Computed values

formula & case & method & shortest nonbonded Ti···Se distance between adsorbate Ti and surface Se [Å] & largest Δd(Ti-Cl) on adsorption [Å] \\
\hline
TiCl4 adsorbed on monolayer MoSe2 (freestanding) & coverage 0.66 × 10¹⁴ cm⁻², molecular state & r2SCAN+rVV10 & 3.96 & 0.004 \\